First-principles data

| Compound | Symmetry | Functional | Result |
|---|---|---|---|
| BC2V4 | Cmcm, no. 63 | DFT (r2SCAN) | interband ε2 at 3 eV 17; interband ε2 at 5 eV 12 |
| Ge6Tc7U4 | Im-3m, no. 229 | DFT (r2SCAN) | average partial charge on uranium by Bader partitioning 1.38 e; average partial charge on technetium by Bader partitioning -0.32 e; average partial charge on germanium by Bader partitioning -0.55 e |
| AgLi3Np2S6 | C2/m, no. 12 | DFT (r2SCAN) | Np-site μ_spin magnitude (incl. SOC) 2.70 Bohr magnetons |
| Ag4Ge2La3Sn2 | Immm, no. 71 | DFT (r2SCAN) | Sn 5s electron count per atom (filled states) 1.5; occupied Sn 5s band centre relative to EF -7.46 eV; Sn 5p electron count per atom (filled states) 3.2; occupied Sn 5p band centre relative to EF -2.23 eV; Ge 4s electron count per atom (filled states) 1.4; occupied Ge 4s band centre relative to EF -8.46 eV |
| AlCoCuZr | F-43m, no. 216 | DFT (r2SCAN) | absorption cross section per unit volume of a small sphere in water from 400 to 700 nm 15 μm²/μm³; absorption cross section per unit volume of a small sphere in water from 700 to 1350 nm 5.4 μm²/μm³ |
| BiGaLa4N | Cmcm, no. 63 | r²SCAN+rVV10 | unscreened free-electron (Drude) plasma energy 2.00 eV; smallest principal Drude plasma energy ħω_p 1.78 eV; lowest plasmon excitation energy 11.63 eV; αs (opaque sample) 54 %; visible light transmittance of a 10 nm film 35 %; width of the photon-energy range with hyperbolic dispersion 0.00 eV |
| ScHfZr | I4mm | DFT (r2SCAN) | absorption cross section per unit volume of a small sphere in water from 400 to 700 nm 19 μm²/μm³; absorption cross section per unit volume of a small sphere in water from 700 to 1350 nm 6.0 μm²/μm³ |
| Mn4Ni4Pt5 | I4/m, no. 87 | DFT (r2SCAN) | atomic volume 13.6 Å³ per atom |
| CdRh2S4 | Fd-3m | DFT (r2SCAN) | mean Cd Bader volume 20.7 Å3; mean Rh Bader volume 14.3 Å3; mean S Bader volume 20.8 Å3 |
| GaNaO6Te2 | Pbca, no. 61 | hybrid DFT (HSE06) | calculated energy band gap 4.36 eV |
| BLaRh2Ru | P4/mmm, no. 123 | DFT (r2SCAN) | ΔHf -0.53 eV/atom |
| Cl8Fe3Na2 | R-3, no. 148 | r²SCAN+U | electron band mass 6.80 mₑ |
| C10H8F5O4Re | P-1, no. 2 | r²SCAN+rVV10 | minimum H–C interatomic distance 1.09 angstrom; minimum C–F interatomic distance 1.33 angstrom; first-neighbor distance r(C–C) 1.38 angstrom; minimum C–O interatomic distance 1.46 angstrom; minimum Re–O interatomic distance 1.70 angstrom |
| Mg4NiSr | Pmma, no. 51 | DFT (r2SCAN) | mean Sr Bader volume 23.3 Å3; mean Mg Bader volume 17.1 Å3; mean Ni Bader volume 52.3 Å3 |
| AgCuS2Tl2 | Ibam, no. 72 | r²SCAN+rVV10 shifted to the HSE06 gap | long-wavelength refractive index 3.42; optical dielectric constant 11.7; index of refraction n for 589 nm light 3.83; long-wavelength birefringence 0.326; birefringence Δn at 589 nm 0.357; threshold energy for direct absorption of 1 per micrometer 1.28 eV |
| CrKSSe | R3m, no. 160 | DFT (r2SCAN) | net magnetic moment μ 0.75 μ_B/atom |